Calculated properties

Ba2PdO2Cl2 (I4/mmm, #139) / r²SCAN+rVV10 / density 5.64 g/cm³ / energy above competing phases 26 meV/atom / cohesive energy 4.81 eV/atom